First-principles data

Measurements on SiO2 (P3121) find a band gap of 8.9 eV (hexagonal, direct).
Q: What does GW (G0W0@PBE) give for SiO2 (P3121)?
A: The calculated band gap is 9.02 eV.

Task: estimate the PET-OMAD-S (machine-learned potential) result for InPt2 (Fd-3m).
Answer: K_0 165 GPa

Task: estimate the PET-OMat-S (machine-learned potential) result for La2FeCoSi2 (P-4m2).
Answer: G_H 47.56 GPa, Hill Young's modulus E_H 116.8 GPa, elastic stiffness c11 181.6 GPa, elastic stiffness c12 49.71 GPa, elastic stiffness c13 28.88 GPa and elastic stiffness c33 98.74 GPa

Q: What does PBEsol give for Ca2LaCP (P4mm)?
A: The formation energy per atom is -0.45 eV atom⁻¹.

Task: estimate the PBE result for HfSn2GeO8 (Pm).
Answer: m_e* 0.33 m_0

Q: What does SevenNet-l3i5 (machine-learned potential) give for Mg2CaHgS4 (R3m)?
A: The formation energy per atom is -1.18 eV atom⁻¹.

Q: What does LAK give for BeSeO4 (I-4)?
A: The atomic volume is 12.9 Å³ per atom.

Measurements on Au2Pb (Fd-3m) find a = 7.897 Å (MgCu2 type).
Task: estimate the r²SCAN result for cubic Laves phase Au2Pb.
Answer: unit-cell edge length a 8.047 Å, crystal density 15.32 g/cc, mean NN distance 3.009 Å, shortest center-to-vertex distance in the Au coordination polyhedron 2.845 Å and longest Au–neighbour distance in the first coordination sphere 2.845 Å

Q: What does PET-OMAD-S (machine-learned potential) give for Ag (R-3m) (uniaxial [1-100] strain of +3%)?
A: The strain energy is 4.205 meV atom⁻¹ and the uniaxial stress (tension positive) is 2.503 GPa.

Q: What does PBEsol give for Mn2ZrTiO6 (R3) (uniaxial [1-100] strain of +0.5%)?
A: The atomic volume is 11.2 Å³ per atom.

Task: estimate the LDA (VWN) result for Ti2InC (P63/mmc).
Answer: density of states within about 0.2 eV of the Fermi energy 0.311 states/eV per atom

Q: What does PET-OMAD-S (machine-learned potential) give for ordered Sn0.25Ge0.625Si0.125 (R3m)?
A: The formation energy per atom is 0.07 eV atom⁻¹.

Task: estimate the PBEsol result for ordered Ta0.25Nb0.75P (C2) (+1.5% (001) biaxial strain) (remark: without LO-TO splitting).
Answer: ω_max(Γ) 399 1/cm

Q: What does PBE+SOC give for MoVC2 (P-3m1)?
A: The density of states within about 0.2 eV of the Fermi energy is 0.727 states/eV per atom and the average band velocity magnitude at E_F is 3.067 10⁵ m/s.

Task: estimate the SevenNet-l3i5 (machine-learned potential) result for Fe2BSb (P21).
Answer: formation energy per atom 0.09 eV atom⁻¹

Task: estimate the PBE result for V2TaNbO8 (Immm) (uniaxial [001] strain of +0.8%).
Answer: density of states within about 0.4 eV of the Fermi energy 0.511 states/eV per atom, spin polarization near the Fermi level 87.05 %, maximum local spin moment 1.675 μB, strain energy 0.614 meV atom⁻¹ and uniaxial stress (tension positive) 2.465 GPa